| Compound | Space group | Case | Method | Remark | Result |
|---|---|---|---|---|---|
| gaseous 2,4-dimethyl-1,3-pentadiene (Hdmpd) | - | C atom (bonded to 3 C; the lower in binding energy of 2 such), gas phase, single molecule | RPBE ΔSCF on r²SCAN+rVV10 geometries | - | C 1s core-electron binding energy (CEBE) relative to vacuum after calibration to a single measured line 290.13 eV; C 1s CLS relative to C coordinated to 4 H in an isolated CH4 molecule -0.71 eV |
| cleavage of the Si-H bond in Si(OH)3-H by aqueous F⁻ | - | 3 extra explicit H2O, [etchant] = 1 M, associative pathway | ωB97M-V/SMD//B3LYP-D4 | this method missed its lab check | Gibbs free energy of association of the separated reactants into the reactant complex at 25 °C 11.4 kJ/mol; free energy of the Si–F bond-forming transition state TS1 relative to the isolated reactants at 25 °C 35.0 kJ/mol; free energy of intermediate 1 (adduct) at 25 °C with respect to the separated reactants 28.5 kJ/mol; ΔG_TS2 relative to the free reactants (Si-H breaking, T = 25 °C) 73.9 kJ/mol; G_rel of intermediate 2 after bond scission and attachment of a new group to the center (25 °C, reference: separated reactants) 50.1 kJ/mol; free energy of the product complex with respect to the isolated reactants at 25 °C -59.4 kJ/mol |
| quartz (silicon dioxide) | P3_221 | H–Hf defect pair (H_i–Hf_Si), charge +1, atom: Si with 4 O at 1.58 to 1.71 Å, 2.3 Å from the defect | r²SCAN ΔSCF | such values missed their lab check; the frozen core may make Si's shifts 10 to 20% too large | ΔEB(Si 2p) relative to the perfect crystal 1.46 eV; initial-state contribution to the Si 2p core-level shift relative to the perfect crystal 1.49 eV; final-state term of the Si 2p CLS (referenced to the defect-free bulk) -0.03 eV |
| iridium | - | - | rev-vdW-DF2 | - | phonon cutoff frequency ν_max, excluding LO–TO splitting 191 1/cm; ZPE 0.026 eV per atom; molar vibrational entropy at 298 K (per mole of formula units) 36.4 J/(mol K) |
| β-Si3N4 | P63/m | As on N's site, on the N site with 3 Si neighbours at a mean 1.74 Å, net spin 1 μB at charge -1 and 0 μB at charge -2, in a metastable form at charge -2 | r²SCAN | one charge is never the lowest (negative U); such energies were too low in their lab check | vertical photoionisation energy for electron release from charge state -2 2.35 eV; vertical PL energy, valence band hole captured by the defect at q = -2 2.64 eV |
| Mo(C6H6)2(ads) → Mo(C6H6)(ads) + C6H6(ads) on Si-terminated t-MoSi2(112) | - | - | harmonic transition-state theory on RPBE//rev-vdW-DF2 | the path may rise further; only an estimate, as no saddle converged; the reactant is unbound in this method, so this means little | log₁₀ of the forward rate constant kf (s⁻¹) at 200 °C -7.5; log₁₀ of the forward rate constant kf (s⁻¹) at 300 °C -3.9; log₁₀ of the forward rate constant kf (s⁻¹) at 400 °C -1.4 |
| the first transition state in the aqueous oxidation of the Ge-Si bond of Ge(SiH3)F2-SiH3 (a cluster model of SiGe) by H2O2 | - | 3 further explicit waters, etchant at 1 mol/L, multistep oxidation; at this point: Si-O forms, Ge-Si breaks and H transfer | ωB97M-V/SMD//B3LYP-D4 | - | Wiberg bond index (WBI) for the Ge-Si bond to the departing group 0.44; IAO partial charge of the central Ge 0.69 e; partial charge on the leaving silicon from intrinsic atomic orbital analysis 0.83 e |
| zircon-type hafnium orthosilicate | - | oxygen divacancy (V_O–V_O), ground-state structure at each charge state q | HSE06 | the supercell may bias an open shell's anisotropy; not checked against measurements | min eig(Pij), elastic dipole tensor, q = +1, EF − E_VBM = 0 (positive for expansion) -10.3 eV; elastic dipole tensor, middle principal component, q = +1, EF at VBM, positive if the defect expands the lattice -5.8 eV; highest principal component of the elastic dipole tensor, P_max (charge state +1, Fermi level at the valence band maximum, positive for expansion of the host) 0.5 eV |
| gas-phase dissociative ionization e⁻ + AlMe3(PH3) → AlMe3 + PH3⁺ + 2 e⁻ | - | - | ωB97M-V//ωB97X-D3(BJ) | not checked against measurements | thermodynamic threshold energy at 0 K 10.21 eV |
| Pd2Al3 | P-3m1 | Pd_Al-V_Al pair | RPBE | the same calculation in r2SCAN missed its lab check on diffusion in compounds; its lowest form is 2 × Al vacancy plus Pd interstitial; a lower path may exist | basal-plane migration energy 1.10 eV; Q⊥c (formation plus migration), stoichiometric crystal at 300 °C 4.63 eV; basal-plane migration barrier relative to the lowest metastable state on the path 0.79 eV; Esp − E_unrec (⊥ c), saddle point minus unreconstructed defect 0.79 eV; migration energy Em (∥ c) 1.11 eV; activation energy for diffusion along c (formation + migration), stoichiometric crystal at 300 °C 4.64 eV |
| bare Ru(0001) | - | reaction thiophene → C4H3S* + H* (by C-H scission), 1.01 nm² cell, gas at 10 Pa | transition-state theory on r²SCAN+rVV10 | this method missed its lab check on sticking probabilities; assumes that the H is carried off; with estimated vibrations | lg(r_net / s⁻¹) per site, competing pathways excluded, T = 150 °C 4.2; lg(r_net / s⁻¹) per site, competing pathways excluded, T = 250 °C 4.4; lg(r_net / s⁻¹) per site, competing pathways excluded, T = 350 °C 4.4; lg(r_net / s⁻¹) per site, competing pathways excluded, T = 450 °C 4.3 |
| N vacancy near the interface of SiO2 deposited on the polar faces of GaN | - | GaN side of interface 1, the Ga-face (0001) of GaN facing SiO2, 3.9 Å in, 4 Ga neighbours | r²SCAN | one site in one model; the same calculation in HSE06 missed its lab check | effective correlation energy U_eff at charge state +1 2.27 eV; effective correlation energy U_eff at charge state 0 0.13 eV |
| free pair of neutral chromium and mercury atoms | - | lowest electronic state found, relative to the separated-atom limit | scalar-relativistic ωB97M-V | not checked against measurements | pair potential V(r) at r = 2.2 Å 1.187 eV; pair potential V(r) at r = 2.4 Å 0.314 eV; pair potential V(r) at r = 2.6 Å -0.035 eV |
| IGZO | P2/m | Se dopant on an O site (Se_O), ordered cations, at the O site with nearest neighbours 2 Ga + 2 Zn (d_avg = 2.03 Å), spin moment 0 μB in the +2 charge state and 1 μB in the +1 charge state | r²SCAN | one charge is never the lowest (negative U) | generalised configuration coordinate offset ΔQ between the +2 and +1 charge states 11.78 amu^½ Å; maximum atomic displacement between charge states +2 and +1 0.78 Å |
| asymmetric (0 0 1)/(-2 2 1) boundary in a 70.5° [110] tilt bicrystal of CsCl-type NiAl | - | - | RPBE | not checked against measurements | GB energy 0.53 J/m^2 |
| the aqueous cleavage of the Si-Si bond of SiHF2-SiH3 (a cluster model of silicon) by OH⁻ | - | 3 further explicit waters, etchant at 1 mol/L, associative path | LC-ωPBE-D3(BJ)/SMD//B3LYP-D4 | this method missed its lab check | largest free energy barrier at 25 °C measured from the reactants or any preceding minimum 62.8 kJ/mol; decadic logarithm of the Eyring–Polanyi rate per bond in s⁻¹ at 25 °C with etchant at 1 mol dm⁻³ 1.8 |
| reactant complex (RC) of the protolysis NbCl5(g) + CH3OH(g) → Nb(CH3O)Cl4(g) + HCl(g) | - | spin-zero state | PW6B95-D3(BJ)//ωB97X-D3(BJ) | not checked against measurements | ΔH(298 K) relative to separated reactants -75.3 kJ/mol |
| 4H-silicon carbide | - | vacancy–As defect pair (V_C–As_Si), hk configuration, Si(h) and C(k) sites, total magnetic moment 0 μ_B for q = +3 and 1 μ_B for q = +2 | DD-r²SCAN + one-dimensional multiphonon theory with HSE06 coupling | the pair isn't bound at some charges; the repulsion is overstated; such values missed their lab check badly, and real capture can be far faster | direct multiphonon hole capture cross-section at 300 K, charge state +2 1e-19 cm² |
| CoCp(CO)2 adsorbed on bare Mo(110) | - | associative (non-dissociative) adsorption at 0.89 nm⁻² | r²SCAN+rVV10 | - | shortest bond from adsorbate Co to surface Mo 2.59 Å; shortest bond from adsorbate C to surface Mo 2.09 Å; shortest bond from adsorbate O to surface Mo 2.18 Å; maximum change in Co–C bond length upon adsorption 0.196 Å; maximum change in C–O bond length upon adsorption 0.192 Å; maximum adsorption-induced C–C bond length change 0.022 Å |
| otherwise clean GaAs(111)A-2×2 | - | reaction C2H5* → H* + C2H4(g) (β-hydride elimination; the group's β H atom goes to a surface Ga atom that is two bonds from its site) at two bonded surface atoms (Ga-C2H5 and bare As), 1.66 nm² cell | rev-vdW-DF2//r²SCAN+rVV10 | not checked against measurements | energy change of reaction, final state = separated products 1.38 eV; ΔEr to the adsorbed product state, prior to desorption 1.04 eV; energy of desorption of the gaseous product 0.34 eV |
| amorphous 10:1:1 indium-gallium-zinc oxide | - | O atom (of a hydroxyl; neighbours Zn at 2.13 Å (which has 5 O), In at 2.20 Å (6 O), In at 2.28 Å (5 O); H at 1.003 Å; 1.0 Å from the defect) at interstitial H (charge +1; as a hydroxyl; nearest metals Zn at 2.4 Å, In at 2.6 Å, Ga at 2.6 Å, In at 2.7 Å and In at 2.8 Å) | r²SCAN with a full core hole | such values missed their lab check; a learned potential made the glass | chemical shift of the O K absorption edge onset vs. the same atom with the defect absent 1.64 eV; O K-edge NEXAFS centroid shift referenced to the same atom without the defect 0.99 eV |
| the reaction Ir(CH2CHCH2)2* → Ir(CH2CHCH2)(CH2CCH2)* + H* on Si-terminated IrSi(011) (axes b < a < c) | - | - | harmonic transition-state theory on r²SCAN+rVV10//rev-vdW-DF2 | the same calculation in rev-vdW-DF2 missed its lab check on barriers | log₁₀ of the forward rate constant kf (s⁻¹) at 200 °C 5.9; log₁₀ of the forward rate constant kf (s⁻¹) at 300 °C 7.2; log₁₀ of the forward rate constant kf (s⁻¹) at 400 °C 8.2; log₁₀(k_−1/s⁻¹), reverse step, per site with θ = 1 for each reacting adsorbate, T = 300 °C 1.5 |
| decomposition of surface-bound CH2NH2 to surface-bound CH2 and NH2 on silicon-terminated C54-TiSi2(111) | - | - | optB88-vdW//rev-vdW-DF2 | not checked against measurements | ΔE_rxn (species adsorbed separately) -0.54 eV |
| gaseous AlH2(OH2)⁻ | - | singlet, in loosely held pieces, anion of: aquadihydridoaluminium | ωB97X-D3(BJ) | - | net Hirshfeld charge on the Al atom -0.34 e |
| Li-Nb co-doped wurtzite GaN with 4.17% Li and 4.17% Nb on the cation sites | - | unstressed single-domain crystal, disorder represented by a single Ga44Li2Nb2N48 quasirandom cell | r²SCAN+rVV10 | - | frozen-ion piezoelectric stress coefficient e33 -0.89 C/m²; internal-strain contribution to the piezoelectric constant e33 1.76 C/m²; unrelaxed-ion elastic constant C33 444 GPa |
| reaction CH3COOH + Si(CH3)3(OSi(OH)3) → Si(CH3)3(OC(O)(CH3)) + Si(OH)4 in aqueous solution | - | purely implicit solvation in pure water, undissociated molecules at 1 M | r²SCAN-D4/SMD//B3LYP-D4 | checked against only a few measurements | free energy of reaction ΔGr (T = 25 °C) 17.2 kJ/mol |
| amorphous 1:2:1 indium-gallium-zinc oxide | - | O atom (bonded to 1 In, 1 Ga and 1 Zn; 3.96 Å from the defect) at an O vacancy (charge 0; the missing O was bonded to 3 Ga; nearest metals Ga at 1.6 Å, Ga at 1.6 Å, Ga at 2.4 Å, Ga at 3.2 Å and Zn at 3.4 Å) | LAK on r²SCAN geometries | such values missed their lab check; a learned potential made the glass | ¹⁷O QCC (C_Q) 5.20 MHz |
| amorphous Al2O3 with 7.2 OH per 100 Å² of surface | - | reaction C6H5S* + H2 → PhSH + H* at a full inhibitor layer of benzenethiol (bound by PhSH + OH* → C6H5S* + H2O; 2.7 per nm²), 1.11 nm² periodic slab, gas held at 10 Pa | transition-state theory on rev-vdW-DF2//r²SCAN+rVV10 | r2SCAN+rVV10 missed its lab check on layers' densities and losses; one patch of a glass that a learned potential made; the reference surface relaxed to a lower form; the slab has a lower form | EA (Arrhenius) for volatile product desorption at 250 °C 0.75 eV; log10 k in s⁻¹ for the product desorption step at 250 °C 10.7 |
| single O2 molecule in an interstitial position in amorphous 2:1 In-Zn oxide | - | at a site beside a void where it rests at charge 0 as a triplet O2 molecule, with O bonded to Zn at 2.20 Å, and O bonded to Zn at 2.22 Å | HISS | a learned potential made the glass; not checked against measurements, and a related check on crystals missed; one site in one model | (0/2-) CTL below the CBM 1.31 eV |
| gas-phase ion-pair formation e⁻ + AsH2(tBu) → AsH2⁻ + tBu⁺ + e⁻ | - | - | ωB97M-V//ωB97X-D3(BJ) | not checked against measurements | thermodynamic threshold energy at 0 K 7.80 eV |
| an isolated pair of neutral H and Xe atoms | - | lowest electronic state found, relative to the separate atoms | scalar-relativistic LDA | not checked against measurements | pair potential V(r) at r = 0.6 Å 85.14 eV; pair potential V(r) at r = 0.7 Å 54.00 eV; pair potential V(r) at r = 0.8 Å 34.67 eV; pair potential V(r) at r = 0.9 Å 22.49 eV; pair potential V(r) at r = 1 Å 14.86 eV; pair potential V(r) at r = 1.1 Å 9.979 eV |
| interstitial H in amorphous In-Ga-Zn oxide (In:Ga:Zn = 1:1:2) | - | 162-atom sample no. 4, Fermi level at the conduction band minimum, against ½H2 | r²SCAN | a learned potential made the glass; not checked against measurements; includes a lasting rearrangement of the glass | most-stable-site formation energy (charge -1, OH plus two adjacent trapped electrons) -0.08 eV |